Calculated properties

Within r²SCAN on r²SCAN+rVV10 geometries, an O atom (in CO2; bonded to C; accepting an H bond from O) of reacted CO2 (inserted into a surface Si-O bond) on dried amorphous SiO2, with strained, exposed Si and 1.4 free OH per nm² (coverage 0.69 per nm²) (remark: one small patch, and a learned potential made the glass; the surface is metastable, as it has a lower form; other products may be lower) is found to have a ground-state QTAIM charge of O of -1.20 e, a final-state partial charge on O from Bader analysis, including the charge of the core hole of -0.66 e and a Bader electrons gained by the adsorbate upon core-hole creation (overestimates the charge transfer) of 0.29.

Within r²SCAN, the C(O)-V(O) complex in monoclinic hafnia (#14) (charge -2, on the O site with 4 Hf at 2.14 to 2.25 Å, atom: O with 3 Hf at 1.99 to 2.16 Å, 2.6 Å from the defect) is found to have an O Bader charge q (ground state) of -1.29 e and a Bader charge difference Δq of O (defective minus pristine crystal) of 0.00 e.